We ran r2SCAN molecular dynamics on one impact of a neutral 25 eV Cl atom on clean (110) surface of molybdenum (θi = 0° from the normal, aim point 0.1 Å off the topmost Mo, impact parameter b = 0.10 Å (top Mo) and 1.47 Å (Mo, 2.1 Å deep), T_slab = 0 K) (remark: not checked against measurements; one trajectory, not a mean) and found that its substrate broken-bond count (final state) is 0.00.